Calculations on a surface O atom (bonded to H and Si; donating an H bond to N; 0.8 Å below the adsorbate-free surface's top heavy atom) beside reacted aniline (split into C7H9N (with CH3 from the slab, with no bond to the surface) and H (on O)) on low-cristobalite SiO$_2$(101) covered with OCH$_3$ at an areal density of 4.9 nm⁻² (at a coverage of 0.61/nm²) with HSE06 ΔSCF on r2SCAN+rVV10 geometries (remark: its lab check passed, but had no case like this; other products may be lower) yield a core-level O 1s binding energy (from the vacuum level of the adsorbate-free surface, calibrated to one measured line) of 536.27 eV and a core-level O 1s binding-energy shift (relative to the substrate's own line) of -0.53 eV.